Simulation summary

[r2SCAN] Si dangling bond (backed by three O) with added F near the interface of SiO2 on Si(001) under 1.5% biaxial tension, z = 3.6 Å into amorphous SiO2, with z = 0 at interface 2 (remark: one site in one model; shallow levels aren't counted; a lower structure may be missing): charge state of lowest formation energy over the whole Si band gap = 0.00 e